Computed values

| Crystal | Space group | Method | Remark | Alloy formation enthalpy from the I4/mmm parent compounds CaPd2P4 and CaPd2As4 [meV/atom] |
|---|---|---|---|---|
| As2 Ca1 P2 Pd2 | Immm | PET-MAD-S 1.6 (machine-learned potential) | doubtful: the cell and its end members may not have kept one structure | 29.08 |